Simulation summary

Task: estimate the HSE06 with r2SCAN's spin-orbit shift result for SnSe2 on SnSb2Te4 (remark: unreliable, as it has next to no gap).
Answer: calculated band gap of SnSb2Te4 0.585 eV and calculated band gap of SnSe2 1.45 eV

Task: estimate the HSE06 with r2SCAN's spin-orbit shift result for PbI2 on In2Se3-tet.
Answer: calculated band gap of In2Se3-tet 1.50 eV and calculated band gap of PbI2 2.54 eV

Q: What does HSE06 with r2SCAN's spin-orbit shift give for BiITe on MgAl2Se4?
A: The calculated band gap of MgAl2Se4 is 2.10 eV and the calculated band gap of BiITe is 1.17 eV.

Q: What does HSE06 with r2SCAN's spin-orbit shift give for a GaSe/TeO2 van der Waals heterostructure?
A: The calculated band gap of TeO2 is 3.67 eV and the calculated band gap of GaSe is 2.98 eV.

Task: estimate the HSE06 with r2SCAN's spin-orbit shift result for a WSe2/Mo0.75W0.25Te2 van der Waals heterostructure.
Answer: calculated band gap of Mo0.75W0.25Te2 1.33 eV and calculated band gap of WSe2 1.72 eV

Task: estimate the HSE06 with r2SCAN's spin-orbit shift result for a SrFI/BiOBr van der Waals heterostructure.
Answer: calculated band gap of BiOBr 3.08 eV and calculated band gap of SrFI 5.42 eV

Task: estimate the HSE06 with r2SCAN's spin-orbit shift result for WSeS on WSe2.
Answer: calculated band gap of WSe2 1.72 eV and calculated band gap of WSeS 1.90 eV

Task: estimate the HSE06 with r2SCAN's spin-orbit shift result for an InOBr/BiTeI van der Waals heterostructure.
Answer: calculated band gap of BiTeI 1.17 eV and calculated band gap of InOBr 3.65 eV

Task: estimate the HSE06 with r2SCAN's spin-orbit shift result for SrFI on GeS.
Answer: calculated band gap of GeS 2.38 eV and calculated band gap of SrFI 5.42 eV

Q: What does HSE06 with r2SCAN's spin-orbit shift give for PbFI on SnS2?
A: The calculated band gap of SnS2 is 2.46 eV and the calculated band gap of PbFI is 2.77 eV.

Task: estimate the HSE06 with r2SCAN's spin-orbit shift result for a LaOI/PtSe2 van der Waals heterostructure.
Answer: calculated band gap of PtSe2 1.74 eV and calculated band gap of LaOI 4.50 eV

Task: estimate the HSE06 with r2SCAN's spin-orbit shift result for a CaFI/MoSe2 van der Waals heterostructure.
Answer: calculated band gap of MoSe2 1.79 eV and calculated band gap of CaFI 5.25 eV